Simulation summary

The (1 0 1̄) face of N₂H₁₀ThW₆S₁₆Cl₁₂ [#2] (against: water) was studied in band alignment (HSE06, as a correction to r2SCAN+rVV10), where its HSE06 limiting driving force for water splitting at pH 7 on the most stable surface equals 0.61 eV.
Within band alignment (HSE06, as a correction to r2SCAN+rVV10), the (1 0 2̄) face of SbAs₃Se₆ [#11] is found to have a HSE06 limiting driving force for water splitting at pH 7 on the most stable surface of -0.22 eV.
The (1 0 0) face of Li₂SiTeS₂ [#36] (against: water) was studied in band alignment (HSE06, as a correction to r2SCAN+rVV10), where its HSE06 limiting driving force for water splitting at pH 7 on the most stable surface equals 0.73 eV.